[r2SCAN with half a core hole] amorphous Ga-Zn oxide (Ga:Zn = 1:5), O atom (of a hydroxyl; neighbours Zn at 1.95 Å (which has 4 O), Zn at 2.00 Å (4 O); H at 0.983 Å; 0.98 Å from the defect) at interstitial H (charge +1; as a hydroxyl; nearest metals Zn at 2.4 Å, Zn at 2.6 Å, Zn at 3.1 Å, Ga at 3.1 Å and Zn at 3.1 Å), 1 eV broadening, energy scale calibrated to ZnO's measured peak (remark: not checked against measurements; a learned potential made the glass): O K-edge σ_abs at peak 1 of 2 = 0.93 Mb, σ_peak (O K-edge, 2nd of 2 peaks) = 1.37 Mb
[HSE] ordered Hf0.5Zr0.5O2 (Pc), fluorine–carbon complex (F_O–C_O), polar orthorhombic phase, Hf and Zr in alternate (001) planes, charge -2, spin 1/2, on the O site with 1 Hf and 2 Zr at a mean 2.11 Å and the O site with 2 Hf and 2 Zr at a mean 2.19 Å, about C1 symmetry, nucleus: Zr with 7 O at 2.08 to 2.22 Å, 3.31 Å from the atom with the most spin (remark: hardly checked against measurements for such a metal; much of the isotropic part may be the PAW potential's error; the isotropic part is numerically unsure by about 3 MHz; the orbital term is left out, and may be large; the isotropic part lacks core polarization): isotropic hyperfine parameter a for zirconium-91 = 21.6 MHz
[RPBE ΔSCF on r2SCAN+rVV10 geometries] bare TiN(100), surface Ti atom (bonded to H and 5 N; 0.1 Å below the adsorbate-free surface's top heavy atom; one of 3 alike) beside the adsorbed product of the step SiH3* → SiH2* + H* (earlier: SiH3(NiPr2) dissociates at its bond to NiPr2), coverage 0.86 per nm² (remark: its lab check passed, but had no case like this; the product may have lower forms): titanium 2p3/2 core-electron binding energy shift (ΔCEBE) from the same level in the substrate = 0.05 eV
[GGA-PBEsol] gold interfacial diffusion at the coincidence-lattice interface of Ir(111) against O-terminated SiO2 α-quartz (0001), near-coincidence 13:4 cell, rotated through 13.9°, SiO2 layer under -0.4% and -0.4% in-plane strain (remark: the same calculation in r2SCAN missed its lab check; an idealized interface; may depend on the cell's width): Au interstitial/interstitialcy migration energy, [-101] direction = 1.39 eV, Au interstitial/interstitialcy migration energy, [1-21] direction = 1.39 eV
[r²SCAN] cubic SiC (F-43m), under uniaxial strain perpendicular to (100), in-plane lattice parameters fixed (remark: past the first instability in r2SCAN): E_strain at tensile strain ε = 33% = 1181.4 meV/atom, E_strain at tensile strain ε = 36% = 1365.8 meV/atom, E_strain at tensile strain ε = 39% = 1549.6 meV/atom, E_strain at tensile strain ε = 42% = 1728.0 meV/atom
[scalar-relativistic MP2] Re + Tl system (two neutral atoms in free space), lowest state found, impact parameter b = 0, vs. Ecm (remark: not checked against measurements; lacks spin-orbit coupling, which matters here): distance of closest approach at 10 eV = 1.852 Å, distance of closest approach at 30 eV = 1.592 Å, distance of closest approach at 100 eV = 1.290 Å
[r²SCAN] monoclinic HfO2 (P21/c), tin–lanthanum complex (Sn_Hf–La_Hf), ground-state configuration in each charge state (remark: the supercell may bias an open shell's anisotropy; not checked against measurements): algebraically smallest eigenvalue of Pij, the elastic dipole tensor, in the 0 charge state (positive if the crystal expands) = 12.5 eV, second-largest principal component of the elastic dipole tensor for charge state 0 (positive if the defect expands the lattice) = 20.2 eV, largest principal value of the elastic dipole tensor in charge state 0 (positive for lattice expansion) = 28.6 eV
[r²SCAN] monoclinic InGaZnO4 (P2/m), vacancy–magnesium complex (v_Zn–Mg_Zn), ordered cations, spin moment of 1 μB in the -1 charge state and 0 μB in the -2 charge state (remark: one charge is never the lowest (negative U); from an extrapolated curve; such barriers missed their lab check, and real ones can be far lower): nonradiative electron capture barrier in the Marcus approximation, charge state -1 before capture = 0.63 eV, classical thermal barrier for hole capture from the 1D configuration-coordinate model, starting charge state -2 = 0.00 eV, Marcus hole-capture barrier, q = -2 = 0.00 eV
[binary-encounter-Bethe (BEB) theory on G0W0 levels//ωB97X-D3(BJ)] gaseous HfF2(OH), name: difluoro(hydroxo)hafnium (remark: not checked against measurements): total electron impact ionisation cross-section at 8 eV = 0.0660 Å², total electron impact ionisation cross-section at 10 eV = 0.383 Å², total electron impact ionisation cross-section at 12 eV = 0.660 Å², total electron impact ionisation cross-section at 15 eV = 1.23 Å², total electron impact ionisation cross-section at 20 eV = 2.91 Å², total electron impact ionisation cross-section at 30 eV = 5.36 Å²
[PBEsol on HSE06 geometries] diamond (C), sulfur–magnesium complex (S_C–Mg_C), charge +1, spin 1/2, about C3v symmetry, nucleus: Mg with 9 C at 1.82 to 2.24 Å and 1 S at 2.16 Å, part of the defect, 1.82 Å from the atom with the most spin: ²⁵Mg NQCC = 24.1 MHz, spin density integrated over the atom's Voronoi cell = 0.053 electrons
[transition-state theory on PBEsol] a single Cr adatom at a B step (with a triangular microfacet) of Pd(111) (remark: the same calculation in r2SCAN+rVV10 missed its lab check on barriers; the adatom is metastable, as it's lower once it enters or rearranges the surface): edge-diffusion jump rate per path along the base of the step at 25 °C = 2.2e+06 s⁻¹, edge-diffusion jump rate per path along the base of the step at 100 °C = 3.6e+07 s⁻¹, edge-diffusion jump rate per path along the base of the step at 250 °C = 8.9e+08 s⁻¹, edge-diffusion jump rate per path along the base of the step at 400 °C = 5.3e+09 s⁻¹
[optB86b-vdW on r2SCAN geometries] tetragonal Ru2Al3 (I4/mmm), vacancy-assisted gallium migration, Ru-substitutional, in a pair with V_Ru, rich limits at Δμi = 0 or zero vacancy formation energy, whichever is reached first, without other compounds (remark: the same calculation in r2SCAN missed its lab check; an upper bound; diffusion in real samples may be far faster): Ea for diffusion, equilibrium cv, Ru-rich = 5.15 eV, Ea for diffusion, equilibrium cv, Al-rich = 3.48 eV
[RPBE on rescaled PBEsol geometries] cubic Rh (Fm-3m), [001] step on the (110) surface, 1 ML high, unreconstructed (remark: not checked against measurements; not converged with the slab's thickness or the k-mesh; not resolved from the numerical error): step-step repulsion strength A (energy per length A/w² at step spacing w) = 80 meV Å
[transition-state theory on HSE06-D3(BJ)//r2SCAN+rVV10] ZnF2(110) with one added ZnF2 unit, ligand transfer F* + SiHCl(CH3)2 → Cl* + SiHF(CH3)2, which hands Cl to the added Zn atom (originally bonded to 5 F), 1.65 nm^2 surface supercell (remark: r2SCAN+rVV10 missed its lab check on barriers): log10(k/s⁻¹) from the adsorbed state at 150 °C = 6.5, log10(k/s⁻¹) from the adsorbed state at 250 °C = 7.7, log10(k/s⁻¹) from the adsorbed state at 350 °C = 8.5
[HSE06+D3(BJ)] Mo replacing Al near the interface of amorphous Al2O3 on a single MoS2 layer, 2.3 Å from interface 1 in a-Al2O3, coordinated by 4 O (remark: one site in one model; a broken-symmetry spin state; its depth differs with its charge): net spin polarization N↑ − N↓ in charge state -1 = 0.00 μB, length of the shortest bond formed by the Mo atom, with O, charge state -1 = 1.869 Å, intrinsic atomic orbital (IAO) partial charge of Mo in charge state -1 = 1.36 e, highest Hirshfeld atomic spin density, on Mo, q = -1 = -1.07 μB
[r2SCAN+rVV10] CoCp(CO)2 adsorbed on hydroxylated bixbyite In2O3(111), with 3.4 bridging OH per nm², molecular adsorption, coverage 0.56 nm⁻² (remark: a bond of the surface opens): net Bader charge of the adsorbate = -0.01 e, change in vacuum level on adsorption = -0.04 eV
[ωB97M-V//ωB97X-D3(BJ)] gaseous Fe(iPr-amd)2⁺, sextet, cation of: bis(N,N'-diisopropylacetamidinato)iron: electronic energy difference E(quartet) − E(sextet) = 0.22 eV
[r2SCAN+rVV10] AlN(10-10), with one OH on each top Al and one H on each top N, after replacing 6.5 OH per nm² by Br, 0.93 nm² cell (remark: the starting surface has a lower form): nbb,broken per simulation cell = 0
[r2SCAN ΔSCF] amorphous In-Zn oxide (In:Zn = 5:1), O atom (neighbours In at 2.22 Å (which has 6 O), In at 2.22 Å (5 O), In at 2.25 Å (6 O), In at 2.29 Å (5 O); 2.43 Å from the defect) at an O vacancy (charge +2; the missing O was bonded to 3 In; nearest metals In at 2.3 Å, In at 2.4 Å, In at 2.4 Å, In at 3.2 Å and In at 3.5 Å) (remark: not checked against measurements; a learned potential made the glass; without the cell's charged background, about 0.2 eV higher per unit of positive charge): O 1s core-level binding energy shift relative to the O average in the defect-free film = 0.32 eV
[r²SCAN] cuprite Cu2O, vacancy–nitrogen complex (v_O–N_O), charge 0, Cs but nearly C2v symmetry, local vibrational mode: the 2nd highest of 3: KE(defect N)/KE(mode) = 0.77, mode KE fraction on one Cu at 1.81 Å from defect N (higher of 2 values) = 0.06, mode KE fraction on one Cu at 1.80 Å from defect N (higher of 2 values) = 0.05, lesser of the fractional contributions to the mode kinetic energy from the 2 Cu neighbours 1.80 Å away from the N of the defect = 0.04, lesser of the fractional contributions to the mode kinetic energy from the 2 Cu neighbours 1.81 Å away from the N of the defect = 0.03, displacement angle θ relative to ⟨100⟩ (defect N) = 9 deg
[PBEsol on HSE06 geometries] MgO, scandium–lithium complex (Sc_Mg–Li_Mg), charge +1, spin 1/2, about Cs symmetry, nucleus: O with 5 Mg at 2.14 to 2.21 Å and 1 Li at 2.32 Å, with the most spin (remark: HSE06, which gave the structure, may spread the hole too far): ¹⁷O isotropic hyperfine coupling constant = -12.5 MHz, uniaxial hyperfine constant b of the oxygen-17 nucleus (A∥ = a + 2b) = -47.6 MHz, ¹⁷O quadrupolar coupling constant CQ = -5.78 MHz, spin density integrated over the atom's Voronoi cell = 0.323 electrons
[ωB97M-V/C-PCM//B3LYP-D4] the aqueous oxidation of the Si-H bond of SiH3-H by H2O2 with NH3, 3 further explicit waters, etchant at 1 mol/L, its parts already together, an alternative to the lowest path found, one-step oxidation (remark: this method missed its lab check): free energy of activation ΔG_act (25 °C, max. rise from reactants or any prior minimum) = 122.9 kJ/mol
[r2SCAN+rVV10//rev-vdW-DF2] reaction NiCp(NO)* → Ni(Cp)* + NO* on Al/Ni-terminated NiAl(110) precovered with 22.4 Ni per nm², cell cross-section 0.94 nm^2 (remark: the same calculation in rev-vdW-DF2 missed its lab check on clean surfaces' barriers; the surface itself rearranges; may include the slab's own magnetism; the layer rearranges into a higher form than its reference, and a lower one may exist; an adsorbed state may be short-lived): energy barrier for the surface reaction from the adsorbed initial state = 0.14 eV
[GGA-PBEsol] single Al adatom at an A-type step on Al(111) with Ti in every other edge site (remark: probably depends on the cell's size; the added element's arrangement is assumed): step attachment energy at the ascending step edge, relative to the terrace (negative if bound to the step) = -0.869 eV